* AlFe6Ge (space group P4/mmm, tetragonal), (112)-oriented surface, terminated by AlFe6Ge over AlFe6Ge: r²SCAN E_vac − E_F 4.69 eV
* NbSb2Ti5 (space group P-4m2, tetragonal), (110)-oriented surface, terminated by 2 Sb over 2 Ti: r²SCAN E_vac − E_F 4.52 eV